Calculated properties

With r²SCAN+rVV10, we obtain for C13H13NOS (Pc) a nearest-neighbour H–O distance of 1.01 Å, a nearest-neighbour H–N distance of 1.02 Å, a nearest-neighbour C–H distance of 1.08 Å, a nearest-neighbour C–O distance of 1.36 Å, a shortest C–C distance of 1.39 Å and a nearest-neighbour C–S distance of 1.77 Å.
Calculations on Li7Sn2 (Cmmm) with r²SCAN yield a calculated energy gap including spin-orbit interaction of 0.00 eV.
With r²SCAN, we obtain for MgNi2In2 (P21/m) an absorptive part of the interband relative permittivity at 3 eV of 16 and an absorptive part of the interband relative permittivity at 5 eV of 8.0.
Calculations on TaMnCoGa (F-43m) with r²SCAN with spin–orbit coupling yield a SOC-induced split-off energy of the valence band of 0.067 eV, an energy separation of the spin-split valence bands of 0.00 meV and a CB spin splitting of 0.00 meV.